| Compound | Case | Theory | Remark | Result |
|---|---|---|---|---|
| Re solute at the Σ3 (112)[1-10] STGB in fcc Cu | one solute per 0.63 nm² of boundary area | r2SCAN meta-GGA | not checked against measurements | free-surface segregation energy from a substitutional site in bulk Cu (negative if bound) (solute at its most stable site on either fracture surface) -0.04 eV |
| Y at the coincidence interface of Cu(111) with bcc Ta(110) | area per solute 0.78 nm², surface cell ratio 14:10, relative rotation 10.2°, residual Ta strain 3.1% / -2.7% | r2SCAN meta-GGA | not checked against measurements; an idealized interface, with no sites tried inside the Ta; the conductor would break within itself first | free-surface segregation energy from a substitutional site in bulk Cu (negative if bound) (solute on the Cu fracture surface) -1.71 eV |
| Ru at the coincidence interface of Cu(111) with Ta-terminated rock-salt TaN(111) | one solute atom per 0.72 nm², matched at 13:9 surface cells, rotated by 13.9°, TaN strained by -2.3% and -2.3% | r2SCAN meta-GGA | not checked against measurements; an idealized interface, with no sites tried inside the TaN; the partner has distorted; the conductor would break within itself first | free-surface segregation energy from a substitutional site in bulk Cu (negative if bound) (solute on the TaN fracture surface) -1.21 eV |